DFT results

aqueous-phase ligand exchange between [Zr(OH)4(H2O)2] and C7H6O2 yielding [Zr(C7H5O2)(OH)3(H2O)2] + H2O, ligand, in any protonation state: benzoate by LC-ωPBE-D3(BJ)/SMD//B3LYP-D4 with no outer waters (remark: not checked against measurements, and ωB97M-V/SMD's mean absolute error on binding constants is 9.3 log units) → log10 equilibrium constant (25 °C) 6.4
a-SiO2 (4.1 OH/nm²), O atom (in C3H9OSi; bonded to C and Si; accepting an H bond from O) of the adsorbed product of the step O-H* + SiHMe(OEt)2 → O-SiHMe(OEt)* + EtOH, adsorbed at an areal density of 0.69/nm² by PBEsol ΔSCF on r2SCAN+rVV10 geometries (remark: not checked against measurements; one small patch, and a learned potential made the glass; the surface is metastable, as it has a lower form; the product may have lower forms) → core-level O 1s binding-energy shift (relative to O bonded to C and Si in gaseous SiHMe(OEt)2) 0.46 eV
C absorbed interstitially below the TiN(100) surface, C coverage of 1.4 atoms/nm², most favorable site 2.15 to 4.3 Å beneath the surface by r2SCAN+rVV10 on rescaled rev-vdW-DF2 geometries (remark: the same calculation in rev-vdW-DF2 missed its lab check on pure metals; a host atom moved far off its site) → absorption energy (μ_C = E(CH4) − 2 E(H2), gas-phase references, exothermic negative) 6.22 eV
amorphous multicomponent oxide with In, Ga and Zn cations in a mole ratio of 10:1:1, O atom (neighbours In at 2.01 Å (which has 5 O), In at 2.08 Å (6 O); 3.85 Å from the defect) at an O vacancy (charge +2; the missing O was bonded to 2 In and 1 Ga; nearest metals Ga at 1.3 Å, In at 2.4 Å, In at 2.5 Å, Zn at 2.9 Å and In at 3.3 Å), broadening of 1 eV, energy axis shifted so the ZnO peak matches experiment by r2SCAN with half a core hole (remark: such values missed their lab check; a learned potential made the glass; includes a lasting rearrangement of the glass) → leading-edge position of the O K-edge XAS at σ_abs = 0.25 Mb 530.20 eV, centroid energy of the O K-edge absorption spectrum between 528 and 548 eV 538.11 eV, energy of the 1st of 4 peaks in the oxygen K-edge X-ray absorption spectrum 532.8 eV, O K-edge absorption peak energy (2nd of 4 peaks) 534.7 eV, E_peak (O K-edge absorption, peak 3 of 4) 541.1 eV, E_peak (O K-edge XAS, peak 4 of 4) 544.7 eV
nickel disilicide (NiSi2) (space group No. 225), yttrium diffusion via vacancies, on the Ni sublattice, in a pair with one Ni vacancy by RPBE on r2SCAN geometries (remark: not checked against measurements; activation energies built on it missed their lab check) → E_m (3D) 3.05 eV, E_saddle,max (solute hops) − E_min (solute–vacancy pair) 3.05 eV
4H-silicon carbide (space group No. 186), substitutional iridium impurity at the silicon site, 4H polytype, charge -1, spin 1, on the hexagonal site of Si, about Cs symmetry, nucleus: C with 4 Si at 1.87 to 1.89 Å, 4.77 Å from the atom with the most spin, mean of 2 alike by HSE06 (remark: the ground state is unsure) → principal ¹³C hyperfine coupling constant of smallest magnitude 10.2 MHz, principal ¹³C hyperfine coupling constant of intermediate magnitude 10.2 MHz, ¹³C hyperfine principal value A_zz (largest in magnitude) 12.7 MHz, core-polarization contribution to the ¹³C isotropic hyperfine coupling constant -0.61 MHz
individual Co adatom at the Ir(111) B-step with triangular microfacets by transition-state theory on PBEsol with r2SCAN+rVV10's prefactor (remark: the same calculation in r2SCAN+rVV10 missed its lab check on barriers) → edge-diffusion jump rate per path along the base of the step at 25 °C 1500 s⁻¹, edge-diffusion jump rate per path along the base of the step at 100 °C 100000 s⁻¹, edge-diffusion jump rate per path along the base of the step at 250 °C 1.3e+07 s⁻¹, edge-diffusion jump rate per path along the base of the step at 400 °C 2e+08 s⁻¹
N on O's site near the interface of amorphous SiO2 on amorphous InGaZnO4, 5.5 Å into the amorphous SiO2 from interface 1, at a site bonded to 2 Si by HSE06 (remark: one site in one model) → net magnetic moment (spin only) in charge state +4 1 Bohr magnetons, length of the shortest bond formed by the N atom, with O, charge state +4 1.137 Å, IAO charge on the nitrogen atom (q = +4) 0.10 e, largest local magnetic moment by Hirshfeld analysis, on N, charge state +4 0.62 Bohr magnetons